Task: estimate the PBEsol on HSE06 geometries result for an oxygen divacancy (VO–VO) in beta-Ga2O3 (space group C2/m) (charge +1, spin 1/2, on the O site with 3 Ga at a mean 1.91 Å and the O site with 3 Ga at a mean 1.87 Å, about C1 symmetry, nucleus: Ga with 5 O at 1.90 to 2.03 Å, 3.42 Å from the atom with the most spin) (remark: this charge is never the stable one).
Answer: ⁶⁹Ga nuclear quadrupole coupling eQV_zz/h 24.2 MHz and N↑ − N↓ in the atom's Voronoi cell 0.031 electrons